First-principles data

MgZn3S2Se2 (Pmm2) was studied in HSE12s, where its atomic volume equals 22.2 Å³ per atom.

Within DFT (r2SCAN), anti-CdI2-type Ti2O (P-3m1) (-0.5% uniaxial strain along [0001]) is found to have an average transverse strain of 0.124 %.

Within TM, trigonal HfVS3Te (P3m1) is found to have a net magnetic moment μ of 0.19 Bohr magnetons per atom.

Within SevenNet-0 (machine-learned potential), trigonal RuCoCu2Al6 (P3m1) (remark: without LO-TO splitting) is found to have a highest-frequency Γ mode without LO–TO splitting of 340 1/cm.

Within PET-MAD-S 1.6+D3(BJ) (machine-learned potential), tetragonal KRb3Li4Te4 (I4mm) is found to have an atomic volume of 30.7 Å³ per atom.

Within DFT (LDA), CuPt-ordered In0.5Ga0.5Sb is found to have a formation energy of -0.11 eV/atom.

NiPd3InSb (P3m1) was studied in DFT-PBEsol, where its D(E) averaged from about 0.2 eV below to about 0.2 eV above EF equals 0.555 states/eV per atom.

orthorhombic VMnIrAu (Pmmm) was studied in r2SCAN+rVV10 (remark: doubtful; without LO-TO splitting), where its highest-frequency Γ mode without LO–TO splitting equals 254 1/cm.

Within PET-OMat-S (machine-learned potential), trigonal CaSn2Te3 (P-3m1) is found to have a C44 of 35.20 GPa, a ν_VRH of 0.256, an aggregate compressional wave velocity VP of 3.541 km/s, a polycrystalline shear wave velocity of 2.028 km/s and an elastic Debye temperature θD of 208.7 K.

rhombohedral NbMoS4 (R3m) (at 1.5 GPa) was studied in rev-vdW-DF2, where its atomic volume equals 17.8 Å³ per atom.

Within DFT (r2SCAN), monoclinic CoMn2Ni6 (C2/m) is found to have a D(E) averaged from about 0.2 eV below to about 0.2 eV above EF of 0.676 states/eV per atom, a spin polarization around the Fermi energy of -52.28 % and a largest local magnetic moment (spin contribution) of 3.472 μ_B.

monoclinic PNO2F6 (C2/m) (-2% biaxial strain in the (001) plane) was studied in r2SCAN+D3(BJ), where its longest F–neighbour distance in the first coordination sphere equals 1.620 Å and its strain perpendicular to the (001) plane equals 1.552 %.

Mg4HfAg5 (P4/mmm) was studied in LAK, where its computed energy gap equals 0.00 eV.

hexagonal AlB5N5As (P-6m2) (on the lattice of AlB5N5P) was studied in MGGAC, where its D(E) averaged from about 0.4 eV below to about 0.4 eV above EF equals 0.033 states/eV per atom.

Within DFT-PBEsol, cubic CsRbHgTe (P-43m) is found to have an atomic volume of 40.3 Å³ per atom.

monoclinic ordered Cd0.125Hg0.875Te (C2/m) was studied in DFT-PBEsol, where its D(E) averaged from about 0.4 eV below to about 0.4 eV above EF equals 0.496 states/eV per atom.

Within PBEsol+DMFT, tetragonal Co3PtNi2 (I4_1/amd) (+2.4% biaxial strain in the (001) plane) is found to have a maximum dynamically screened moment of a d shell in the paramagnetic state of 1.266 μ_B, a largest instantaneous d-electron local moment of 1.763 μ_B and a quasi-particle mass in units of the bare band mass of 3.140.

rhombohedral Pb4SiC5 (R3m) was studied in TPSS (remark: doubtful: it includes the strain energy of another functional's geometry), where its formation energy equals 1.55 eV/atom.

Within HSE06+D3(BJ), monoclinic C8H8Br4 (P2_1/c) (remark: without LO-TO splitting) is found to have a highest-frequency Γ mode without LO–TO splitting of 3153 1/cm.

tetragonal LaPtPb2Si (I4mm) (+2.4% uniaxial strain along [110]) was studied in optB88-vdW, where its atomic volume equals 26.0 Å³ per atom.

C18H10F2N2 (P21/c) was studied in rVV10, where its frequency of the lowest Γ-point optical mode (negative values denote imaginary frequencies) equals 16.65 1/cm.

Within DFT-PBEsol, trigonal AgAuCu3In (P-3m1) (P-3m1 order with 100% unlike pairs) is found to have an atomic volume of 14.7 Å³ per atom.

Within DFT-PBEsol, trigonal ordered InP0.5As0.5 (P3m1) is found to have an atomic volume of 21.8 Å³ per atom.

Within PBEsol+SOC, tetragonal BaRu2SiP (I4mm) is found to have a D(E) averaged from about 0.2 eV below to about 0.2 eV above EF of 0.396 states/eV per atom.